Formula & Space group & Theory & Result \\
\hline
Cs1 Ge1 K1 S1 Se2 & C2/m, No. 12 & r²SCAN+rVV10 & average volume per atom 33 Å³ per atom \\
CoHfF6 & C2/m & r²SCAN+U+rVV10 & 3d-projected electron count per Co site in the occupied bands 7.1; occupied Co 3d band center relative to the valence band maximum -2.05 eV; 5d-projected electron count per Hf site in the occupied bands 1.4; occupied Hf 5d band center relative to the valence band maximum -4.79 eV; 2p-projected electron count per F site in the occupied bands 5.6; occupied F 2p band center relative to the valence band maximum -3.76 eV \\
Ca1 Cl1 O2 Y1 & C2/m, No. 12 & r²SCAN & hull distance 29 meV atom⁻¹; E_coh 6.02 eV per atom; theoretical density 3.45 g/cm³ \\
Cu1 Ga1 Sc1 & P6₃/mmc, No. 194 & r²SCAN & 3d-projected electron count per Sc site in the occupied bands 1.8; normalized first moment of the occupied Sc 3d projected density of states about E_F -2.06 eV; 3d-projected electron count per Cu site in the occupied bands 9.7; normalized first moment of the occupied Cu 3d projected density of states about E_F -3.45 eV; 4s-projected electron count per Ga site in the occupied bands 1.3; normalized first moment of the occupied Ga 4s projected density of states about E_F -6.74 eV \\